Computed values

Ag$_9$Au$_5$ (space group P3m1) by vdW-DF-C09 => electronic density of states near the Fermi level (within about 0.4 eV) 0.269 states/eV per atom
FePtNi$_2$ (space group Cmmm) by PBEsol => magnetization M 1.1 μB per atom
PbMn$_5$SeTe$_5$ (space group P3m1), same cell size and shape as PbMg$_5$SeTe$_5$ by PBE => mean distance to the closest neighbouring atom 2.779 Å, mean Mn-site bond distance (CN = 4) 2.773 Å
ZrMo3S8 (space group P-6m2) by GFN1-xTB (tight binding) (remark: doubtful: it relaxed to a cell whose proportions differ from the given one's by over 8%) => calculated minimum vertical band gap 1.018 eV
Ba$_2$H$_3$NO$_6$ (space group P$\bar{6}$2m), uniaxially strained by +2% along [0001], zero transverse strain by PBE+D4 => average electron effective mass 4.07 m_e
ε-FeSi (space group P213), +1% biaxial strain in the (111) plane by PBEsol => cell length a 4.444 Å, theoretical density 6.353 g/cm^3, mean distance to the closest neighbouring atom 2.277 Å, min. Fe–1NN distance 2.260 Å, maximum distance from Fe to its first-shell neighbors 2.742 Å, strain along the (111) plane normal -0.558 %; vs expt.: unstrained FeSi (P213): density 6.1 g/cm³ (300 K); unstrained FeSi (cubic, P213): a = 4.489 Å
VTaO4 (space group P-4m2) by rev-vdW-DF2 => magnetization M 0.3 μB per atom
Li$_3$Ti$_2$Zn$_3$ (space group P4mm) by PBE => cell volume per atom 16 Å3/atom
FePtPdNi (space group Pmmm) by PBEsol => magnetization M 1.2 μB per atom
Cd5HgS5Se (space group P31m) by PET-OMat-S (machine-learned potential) => cell volume per atom 27 Å3/atom
ScAl$_4$GaN$_6$ (space group P3m1) by r2SCAN+rVV10 => average electron effective mass 1.02 m_e
CoCu (space group Cm) by MEAM (force field) => Hill-averaged shear modulus G$_H$ 67.38 GPa, isotropic Young's modulus in the Voigt–Reuss–Hill (VRH) scheme 179.0 GPa, ν (Hill average) 0.328, longitudinal wave velocity of the polycrystalline aggregate 5.483 km s⁻¹, transverse elastic wave velocity in the polycrystal 2.771 km s⁻¹, Debye temperature derived from elastic moduli 408.7 K
HfZrN$_2$ (space group C2), same cell size and shape as HfNbN$_2$ by rev-vdW-DF2 => electronic density of states near the Fermi level (within about 0.4 eV) 0.281 states/eV per atom
Mg$_3$Y$_2$P$_4$ (space group P$\bar{4}$3m) by PBE => cell volume per atom 27 Å3/atom
Ga$_7$AlAs$_8$ (space group Cm), +1% biaxial strain parallel to (100) by PBE (remark: doubtful: the gap is so narrow that the bands may be inverted) => average electron effective mass 0.02 m_e
Hg$_2$Zn$_5$S$_6$Te (space group R3m), +2% biaxial strain parallel to (0001) by r2SCAN+D3(BJ) => E$_{strained}$ − E$_{unstrained}$ 6.034 meV/atom, ⟨σ$_∥$⟩ (tension positive) 2.234 GPa
NbSn2S4Se2 (space group P3m1) by PBE+D3(BJ) => electronic density of states near the Fermi level (within about 0.2 eV) 0.278 states/eV per atom
ScPb$_2$SbO$_6$ (space group P4/mmm), P4/mmm-type order, 67% pairs of dissimilar atoms by PBEsol => ΔE relative to the Fm$\bar{3}$m configuration 41.39 meV/atom
hexagonal pentavanadium trisilicide by PBE => magnetization M 0.1 μB per atom
wurtzite SiGe (space group P6$_3$mc) by HSE06 => calculated E$_g$ 1.0 eV; vs expt.: Si0.5Ge0.5 (alloy, amorphous): optical gap 1.43 eV (film, hydrogenated a-Si,Ge:H, about 50 at.% Ge, magnetron sputtered, Tauc plot)
HfNb2TiO8 (space group Pm), at 2 GPa by PBEsol => electronic density of states near the Fermi level (within about 0.4 eV) 0.450 states/eV per atom
Pb3ZrTi2O9 (space group Pmm2), -1% biaxial strain in the (001) plane by SevenNet-l3i5 (machine-learned potential) (remark: doubtful: it relaxed to a cell whose proportions differ from the given one's by over 8%) => E$_{strained}$ − E$_{unstrained}$ 0.894 meV/atom, ⟨σ$_∥$⟩ (tension positive) -1.024 GPa
Fe$_3$Co$_2$Pt (space group Imma), +1% equibiaxial strain in (001), other strain components zero by PBE => mean distance to the closest neighbouring atom 2.489 Å, min. Co–1NN distance 2.456 Å, maximum distance from Co to its first-shell neighbors 2.833 Å
Mg$_2$Cd$_2$I$_5$Cl$_3$, two-dimensional structure, biaxially strained in plane by +1% by PBEsol => E$_{strained}$ − E$_{unstrained}$ 0.813 meV/atom, average in-plane stress σ$_{2D}$ (+ tensile, − compressive) 0.380 N/m
Hg4SeTe3 (space group R3m) by MACE-MPA-0+D3(BJ) (machine-learned potential) => Hill-averaged shear modulus G$_H$ 12.37 GPa, isotropic Young's modulus in the Voigt–Reuss–Hill (VRH) scheme 33.60 GPa, C11 62.63 GPa, C12 32.03 GPa, C13 26.09 GPa, C33 61.92 GPa
Sb2SSeTe (space group R3m, rhombohedral), +1.5% biaxial strain parallel to (0001), zero out-of-plane strain by PET-MAD-S 1.6+D3(BJ) (machine-learned potential) => E$_{strained}$ − E$_{unstrained}$ 3.824 meV/atom, ⟨σ$_∥$⟩ (tension positive) 1.429 GPa
YScAl$_2$N$_4$ (space group P4/mmm) by PBEsol => cell length a 3.151 Å, lattice parameter c 8.841 Å, theoretical density 4.612 g/cm^3, mean distance to the closest neighbouring atom 2.137 Å
LiBiH$_6$ (space group R$\bar{3}$) by PBEsol => heat of formation 0.4 eV atom⁻¹
Na2MoO4 (space group Fd-3m), -1% biaxial strain in the (001) plane by PBEsol => lowest optical phonon frequency at Γ (imaginary shown as negative) 113.1 cm^-1, average electronic part of the relative permittivity 2.958, n$_∞$ (orientational average) 1.720, optical anisotropy Δn (n$_e$ − n$_o$) 0.007; vs expt.: unstrained Na2MoO4 (Fd-3m): refractive index 1.714
MgSc (space group Pm$\bar{3}$m) by rev-vdW-DF2 => electronic density of states near the Fermi level (within about 0.2 eV) 1.258 states/eV per atom, ⟨v$_F$⟩ 3.105 10⁵ m/s
MgAl (space group R$\bar{3}$m), under uniaxial strain of -2% in the [1$\bar{1}$00] direction by PBEsol => cell volume per atom 19 Å3/atom
Nb$_2$W$_2$S$_7$Se (space group Pm), under uniaxial strain of -1.2% in the [100] direction by LDA (remark: doubtful) => electronic density of states near the Fermi level (within about 0.4 eV) 0.454 states/eV per atom